## Pb3RuO7 in Cmmm
DFT-r2SCAN results
states at the Fermi level: 0.17 per eV per atom

## tetragonal GaZn4Au3 in P4/mmm, #123
DFT-r2SCAN results
states at the Fermi level: 0.26 per eV per atom

## tetragonal FeTi3As2 in P-4m2, #115
DFT-r2SCAN results
states at the Fermi level: 0.70 per eV per atom

## tetragonal Rh4MgY2Ge3 in P-4m2, #115
DFT-r2SCAN results
states at the Fermi level: 0.56 per eV per atom

## triclinic AgSe6I2 in P-1, #2
r2SCAN+rVV10 results
states at the Fermi level: 0.53 per eV per atom

## monoclinic ZnY2Si in P21/m, #11
DFT-r2SCAN results
states at the Fermi level: 0.62 per eV per atom

## Mg3IrCu in Cmcm
DFT-r2SCAN results
states at the Fermi level: 0.34 per eV per atom

## tetragonal Am2ZnBaS5 in I4/mcm, #140
DFT-r2SCAN results
states at the Fermi level: 0.62 per eV per atom

## hexagonal Mg17Sr2 in P63/mmc, #194
DFT-r2SCAN results
states at the Fermi level: 0.45 per eV per atom

## orthorhombic Zr2La in Cmcm, #63
DFT-r2SCAN results
states at the Fermi level: 0.64 per eV per atom

## Rb2U2NpS6 in C2/m
r2SCAN+rVV10 results
states at the Fermi level: 0.14 per eV per atom

## Sc2AgGa in Fm-3m
DFT-r2SCAN results
states at the Fermi level: 0.55 per eV per atom

## cubic Co2As in Fm-3m, #225
DFT-r2SCAN results
states at the Fermi level: 0.51 per eV per atom

## Sc2ZrCo3 in P-3m1
DFT-r2SCAN results
states at the Fermi level: 0.38 per eV per atom

## tetragonal AlRu10Nb5B4 in P4/m, #83
DFT-r2SCAN results
states at the Fermi level: 0.29 per eV per atom

## trigonal Bi3Ag8Ca in P3m1, #156
DFT-r2SCAN results
states at the Fermi level: 0.29 per eV per atom